[r2SCAN+D3(BJ)-ATM] orthorhombic HgZn3SeTe3 (space group Amm2), aluminum on the zinc site (next to 1 Se and 3 Te), on 1 of 12 sublattice sites: substitutional energy = 0.84 eV
[MVS] hexagonal CaPtAs (space group P-6m2): density of states N(E) averaged over approximately EF ± 0.2 eV = 0.415 states/eV per atom, mean Fermi velocity ⟨vF⟩ = 6.812 10⁵ m/s
[PBEsol+SOC] 2H-GaS, zirconium on the gallium site, on 1 of 16 sublattice sites: cell spin magnetic moment = 1 μB, maximum site-projected spin moment = 0.444 μB, maximum absolute local orbital moment = 0.029 μB
[PET-MAD-S 1.6 (machine-learned potential)] Ca2PtPd3Ga4 (space group P-4m2), neutral Ga-on-Pd antisite (4-fold site), 30-atom cell, from the pure elements (remark: doubtful: it relaxed to a cell whose proportions differ from the given one's by over 8%): ΔEf = 0.91 eV
[PET-OMAD-S (machine-learned potential)] rhombohedral B5P2As2Sb (space group R3m), silicon on the arsenic site (site 2 of 2), on 1 of 6 sublattice sites: substitutional energy = 0.52 eV
[RPA@r2SCAN] HfTiZr2Se2O10 (space group Cm): formation energy = -2.37 eV per atom
[rev-vdW-DF2] tetragonal LaRhPdSbAs (space group P4/nmm), neutral carbon interstitial defect, supercell of 30 atoms: density of states N(E) averaged over approximately EF ± 0.4 eV = 0.440 states/eV per atom
[MACE-MPA-0 (machine-learned potential)] orthorhombic BaDy2NiO5 (space group Immm), (100) face, slab thickness = 3.7 Å: surface energy per unit area = 1.04 J m-2
[rev-vdW-DF2] V2CrS4Se2 (space group P3m1), P substituting for Se (site 2 of 2), 1 in 8 (remark: doubtful: the moment doesn't fit the electron count, so bands are partly filled on this k-mesh): cell spin magnetic moment = 7.25 μB, maximum site-projected spin moment = 0.762 μB
[MS0] Ba2SrMg (space group P4/mmm), (110) surface, 18.3 Å film (remark: doubtful): density of states N(E) averaged over approximately EF ± 0.2 eV = 1.240 states/eV per atom
[r2SCAN+SOC] Cu2HgI4 (space group P-42m), Br substituting for I, 1 in 16 (remark: doubtful: it includes the strain energy of another functional's geometry): substitutional energy = -0.21 eV
[optB88-vdW] Mg2Pd2In3 (space group C2/m), (100) surface, 13.7 Å film (remark: doubtful: it includes the strain energy of another functional's geometry): surface energy per unit area = 0.98 J m-2
[LDA] K2NaIrH6 (space group Fm-3m), Pt substituting for Ir, 1 in 4 (remark: doubtful: it includes the strain energy of another functional's geometry): substitutional energy = 0.65 eV
[WC] monoclinic Y2RhSi2 (space group C2/m), (010) face, slab thickness = 8.3 Å: work function φ = 3.32 eV
[PBEsol] orthorhombic ZrNiB4 (space group Cmmm): formation energy = -0.63 eV per atom
[HSE06] HfZrS2Te2, ultrathin sheet: calculated widest gap in the density of states around EF = 0.519 eV, calculated electronic gap between occupied and empty levels = 0.519 eV